First-principles data

The reaction HfCp(NMe2)3 → C11H22HfN3* + H* (by C-H scission; HfCp(NMe2)3 = (cyclopentadienyl)tris(dimethylamido)hafnium) at a full inhibitor layer of HCOOH (bound by HCOOH → CHO2* + ½ H2; 7.6 per nm²) on bare Ru(0001) (1.57 nm² cell, gas at 10 Pa) was studied in transition-state theory on r2SCAN+rVV10 (remark: not checked against measurements; an unconfirmed saddle; the inhibitors move aside, over an unknown barrier; with estimated vibrations), where its Arrhenius activation energy for reaction from the adsorbed state (250 °C) equals 0.94 eV, its log10 of the prefactor of the reaction from the adsorbed state in s⁻¹ at 250 °C equals 8.4, its log10 of the rate constant from the adsorbed state in s⁻¹ at 250 °C equals -0.7 and its log10 of the reactive sticking coefficient at 250 °C equals -10.3. subsurface interstitial O under the ferromagnetic Co(0001) surface (O areal density 2.1 nm⁻², energetically preferred site in the top 2.15 Å of the solid) was studied in BEEF-vdW on rescaled rev-vdW-DF2 geometries (remark: the same calculation in rev-vdW-DF2 missed its lab check on pure metals), where its oxygen absorption energy from H<sub>2</sub>O gas with release of H<sub>2</sub> gas (positive = endothermic) equals 2.38 eV and its E − E(O on surface) equals 2.56 eV. the gas-phase reaction C2H4 → C2H2 + H2 was studied in r2SCAN+rVV10//PBE0-D3(BJ) (remark: not checked against measurements), where its reaction enthalpy at 298 K equals 192.8 kJ/mol. Within optB88-vdW//r2SCAN+rVV10, the reaction C5H13O3Si* + H2O → C5H14O3Si + OH* at a full inhibitor layer of trimethoxy(propyl)silane (bound by Si(nPr)(OMe)3 + H* → SiC5H13O2* + CH4O; 1.6 per nm²) on OH-terminated amorphous Ta<sub>2</sub>O<sub>5</sub> (4.7 OH nm⁻²) (1.27 nm² periodic slab model) (remark: r2SCAN+rVV10 missed its lab check on layers' densities and losses; one patch of a glass that a learned potential made; the slab has a lower form) is found to have a surface reaction barrier starting from the adsorbed state of 1.10 eV, an apparent activation energy relative to the separated reactants of 0.56 eV, an adsorbed-product state energy with respect to the isolated reactants of -0.01 eV, an energy of the separated products relative to the separated reactants of 1.70 eV and a desorption energy of the gaseous by-product of 1.71 eV. the fcc Cu(111) / D513 Pd2Al3(11-20) junction (written bottom/top, 20:3 surface unit cells matched, mismatch strain up to 1.1%, each crystal twisted by 13° from the previous one (close-packed rows)) was studied in LAK + Landauer transport (remark: the same calculation in r2SCAN missed its lab check on sharp joins of pure metals; an idealized interface), where its RA product equals 0.698 fΩ m², its average electron reflection coefficient, incident from the bottom Cu equals 56.7 %, its ⟨R⟩ from the top Pd<sub>2</sub>Al<sub>3</sub> side equals 10.4 % and its areal Landauer conductance equals 0.4802 ×10¹⁵ S/m². the aqueous cleavage of the Sn-O bond of Sn(OH)3-OSn(OH)3 (a cluster model of SnO2) by oxalic acid (3 additional explicit waters, etchant concentration 1 mol L⁻¹, via initial coordination of the entering ligand to the metal, not the lowest route located) was studied in ωB97M-V/C-PCM//B3LYP-D4 (remark: this method missed its lab check; rough, as a constrained structure stands in for a saddle; the metal has fewer neighbors than in many solids, so may react far more easily than its film; the metal may hold too few waters; ωB97M-V's barriers on metals are below measured ones; forms with a further bridge, which can be much lower, were left out), where its activation free energy at 25 °C (largest rise from the reactants or any earlier minimum) equals 51.6 kJ/mol. gaseous Si(CF3)2 (name: bis(trifluoromethyl)silicon) was studied in CCSD(T)//ωB97X-D3(BJ), where its EA_ad equals 2.39 eV. the reaction HfH<sub>3</sub>(g) + e⁻ → HfH<sub>2</sub>(g) + H⁻(g) was studied in ωB97M-V//ωB97X-D3(BJ) (remark: not checked against measurements; spin-contaminated), where its reaction threshold energy from thermochemistry at 0 K equals 2.38 eV. Carbon interstitial migration in ZrN (zirconium(III) nitride) (Fm-3m) (at the energy minimum C displaces one N atom and sits on its lattice site) was studied in RPBE on rescaled r2SCAN geometries (remark: not checked against measurements), where its migration energy for three-dimensional diffusion excluding zero-point energy equals 2.07 eV and its activation energy for three-dimensional migration including r2SCAN zero-point energy equals 2.05 eV. A surface N atom (bonded to H and Si, and to Ge of the adsorbate; accepting an H bond from N; 0.1 Å below the adsorbate-free surface's top heavy atom) beside intact adsorbed GeCl4 on β-Si<sub>3</sub>N<sub>4</sub> (0001) facet functionalized with NH<sub>2</sub> at 6.0/nm² and NH at 6.0/nm² (coverage = 0.67/nm2) was studied in r2SCAN ΔSCF on r2SCAN+rVV10 geometries (remark: its lab check passed, but had no case like this; a bond of the surface opens), where its N 1s BE (vs. E<sub>vac</sub> of the adsorbate-free surface, one-point calibration to experiment) equals 401.31 eV, its N 1s binding energy shift relative to the substrate peak equals 0.89 eV, its N 1s initial-state shift vs. the substrate line equals 0.79 eV and its final-state component of the N 1s CLS (referenced to the substrate line) equals 0.10 eV. Pd on Ga's site in wurtzite GaN (P63mc) (net spin 2 μB at charge +1 and 3 μB at charge 0) was studied in r²SCAN (remark: such energies were too low in their lab check), where its vertical emission energy for radiative capture of an electron by the defect in charge state +1 equals 1.70 eV and its E<sub>abs</sub> for hole photoemission to the valence band from q = +1 (vertical) equals 0.67 eV. Within HSE06 on r2SCAN geometries, an O atom (bonded to 1 In and 2 Ga; 3.11 Å from the defect) at an O vacancy (charge 0; the missing O was bonded to 2 In and 1 Ga; nearest metals Ga at 1.6 Å, In at 1.7 Å, In at 2.2 Å, Zn at 2.7 Å and Ga at 2.7 Å) in amorphous multicomponent oxide with In, Ga and Zn cations in a mole ratio of 1:3:2 (remark: such values missed their lab check; a learned potential made the glass) is found to have a ¹⁷O C_Q of 6.27 MHz. the transfer of one O atom from adsorbed cyclo[CH(O)CHCHCHCHCH] to the Mo(321) surface to leave adsorbed C<sub>6</sub>H<sub>6</sub> was studied in optB88-vdW//rev-vdW-DF2 (remark: the same calculation in rev-vdW-DF2 missed its lab check), where its intrinsic activation energy of the surface step, from the adsorbed reactant equals 0.18 eV. Si-terminated hexagonal MoSi<sub>2</sub>(10-11) covered with atomic molybdenum (periodic surface cell of 1.07 square nanometres) was studied in rev-vdW-DF2 (remark: the surface itself rearranges; at best metastable in rev-vdW-DF2; may be far too high, as forms that rebuild the surface were set aside), where its Φ(θ = 19.7 nm⁻²) equals 4.47 eV and its mean net charge per adsorbate from Bader analysis, coverage 19.7 per nm² equals 0.08 e. Within HSE06, a nearest-neighbor V<sub>O</sub>–F<sub>O</sub> pair in monoclinic hafnium(IV) oxide (charge -2, spin 1/2, on the O site with 4 Hf at a mean 2.20 Å and the O site with 3 Hf at a mean 2.08 Å, about C1 symmetry, nucleus: Hf with 7 O at 2.06 to 2.23 Å, 3.95 Å from the atom with the most spin) is found to have a net unpaired spin inside the atomic Voronoi polyhedron of 0.022 electrons, a s-orbital spin population in the atom's PAW sphere of 0.001 electrons and a N<sub>d</sub>↑ − N<sub>d</sub>↓ in the atom's PAW sphere of 0.021 electrons. the reaction AsFCl(g) + e⁻ → AsCl(g) + F⁻(g) was studied in r2SCAN-D4//ωB97X-D3(BJ) (remark: not checked against measurements), where its reaction threshold energy from thermochemistry at 0 K equals 1.11 eV. Within r2SCAN+rVV10, a rearranged model of OH-containing a-SiO<sub>2</sub> with HF adsorbed at an areal density of 0.7 nm⁻² (in-plane supercell area: 1.45 nm2) (remark: a rebuilt layer, which a real surface needn't reach; from a provisional projection; one patch of a glass that a learned potential made) is found to have an initial-state average ICOHP of the back bonds to Si left unbroken, for surface O that gains 1 added H neighbors of -8.69 eV and a back-bond strength as mean ICOHP after modification, intact O–Si bonds of surface O bonded to 1 added H of -8.96 eV. the reaction CHNH* → HCN* + H* on Al-terminated θ-CuAl2(001) was studied in harmonic transition-state theory on rev-vdW-DF2 (remark: this method missed its lab check on barriers), where its log10 of the forward rate constant in s⁻¹ at 200 °C equals -2.6, its log10 of the forward rate constant in s⁻¹ at 300 °C equals 0.1 and its log10 of the forward rate constant in s⁻¹ at 400 °C equals 2.1. Within r2SCAN+rVV10, a dangling bond on twofold Hf-coordinated O with H added near the interface between amorphous HfO<sub>2</sub> and a WSe<sub>2</sub> monolayer (1.2 Å from interface 2 on the amorphous HfO<sub>2</sub> side) (remark: one site in one model; a lower structure may be missing; not checked against measurements) is found to have a binding energy (positive if bound) relative to a free H atom (Fermi level at the VBM of monolayer WSe2) of 4.25 eV, a binding energy (positive if bound) relative to a free H atom (Fermi level at mid-gap of monolayer WSe2) of 3.54 eV and a binding energy (positive if bound) relative to a free H atom (Fermi level at the CBM of monolayer WSe2) of 2.84 eV. An O atom (bonded to 2 In and 2 Zn; 3.70 Å from the defect) at an O vacancy (charge +2; the missing O was bonded to 1 Ga and 2 Zn; nearest metals Zn at 2.3 Å, Ga at 2.3 Å, Ga at 3.0 Å, Zn at 3.2 Å and Ga at 3.8 Å) in low-density non-crystalline InGaZnO<sub>4</sub> (mass density 5.53 g/cm³) was studied in r²SCAN (remark: not checked against measurements; a learned potential made the glass; includes a lasting rearrangement of the glass; without the cell's charged background, about 0.2 eV higher per unit of positive charge; with the core hole its sign may differ), where its initial-state O 1s core-level shift (CLS) from the mean O binding energy in the defect-free film equals 0.22 eV and its O 1s BE shift (initial state only, same atom, defective minus pristine) equals -0.29 eV. gaseous VH2 (name: vanadium dihydride) was studied in CCSD(T)//ωB97X-D3(BJ) (remark: not checked against measurements), where its VIE equals 8.24 eV, its adiabatic ionization energy (AIE) including structural rearrangement of the cation equals 6.88 eV, its EA_vert equals 0.65 eV, its EA_ad equals 0.71 eV and its anion vertical detachment energy equals 0.97 eV. Within PBE0-D3(BJ)/SMD//B3LYP-D4, the splitting of the silicon–hydrogen bond of Si(GeH<sub>3</sub>)(OH)<sub>2</sub>–H (a cluster mimicking SiGe) by solvent water (associative mechanism, in pure water, 3 extra water molecules treated explicitly) (remark: this method missed its lab check) is found to have a Gibbs energy change ΔG for forming the prereaction complex from the separated reactants at 25 °C of 3.9 kJ/mol, a G(adduct intermediate) − G(separated reactants) at 25 °C of 82.8 kJ/mol, a G<sub>rel</sub> of the second TS (Si–H bond rupture with H transfer, 25 °C, zero at the isolated reactants) of 87.9 kJ/mol and a G(product complex) − G(separated reactants) at 25 °C of -63.4 kJ/mol. The Li<sub>Si</sub> defect in 4H-carborundum (4H polytype, quasi-cubic Si site, charge q = 0, spin moment 3 μ<sub>B</sub>) was studied in PBEsol (remark: from a small supercell, whose images affect the defect strongly), where its on-site force constant of Li along the softest direction equals 3.8 eV/Å², its Li self-force constant in the principal direction of intermediate stiffness equals 5.2 eV/Å² and its maximum principal value of the onsite force-constant tensor Φ<sub>ii</sub> of the lithium atom equals 5.3 eV/Å². the gas-phase abstraction pathway from MoO<sub>2</sub>F<sub>2</sub> + H to MoO<sub>2</sub>F + HF was studied in transition-state theory with Eckart tunneling on r2SCAN-D4//ωB97X-D3(BJ) (remark: not checked against measurements), where its log10 k at 100 °C (high-pressure limit, k in cm³ molecule⁻¹ s⁻¹) equals -16.7, its log10 k at 200 °C (high-pressure limit, k in cm³ molecule⁻¹ s⁻¹) equals -15.4, its log10 k at 300 °C (high-pressure limit, k in cm³ molecule⁻¹ s⁻¹) equals -14.6 and its log10 k at 400 °C (high-pressure limit, k in cm³ molecule⁻¹ s⁻¹) equals -14.0.